At the r2SCAN on r2SCAN+rVV10 geometries level, a surface Ru atom (bonded to H, O and 9 Ru; 1.1 Å below the adsorbate-free surface's top heavy atom; one of 2 alike) beside reacted PH3 (split into PH2 (on Ru) and H (on Ru)) on Ru(0001), with a quarter layer of O in hcp hollows (2×2) (coverage 0.99 per nm²) (remark: other products may be lower) shows a Bader charge of Ru (ground state) of 0.27 e and a Bader charge of Ru (with the core hole, counting its charge) of -0.05 e. According to r2SCAN on r2SCAN+rVV10 geometries, a surface Ru atom (bonded to 6 Al and 4 Ru, and to O of the adsorbate; level with the adsorbate-free surface's top heavy atom) beside intact adsorbed Ti(OMe)4 on clean RuAl(110) surface (coverage 1.00 per nm²) has a Bader charge of Ru (ground state) of -1.50 e and a Bader charge of Ru (with the core hole, counting its charge) of -1.39 e.